Simulation summary

| crystal | space group | theory | calculated energy band gap [eV] |
|---|---|---|---|
| orthorhombic lanthanum mononitride (LaN) | #44 | r²SCANh | 1.6 |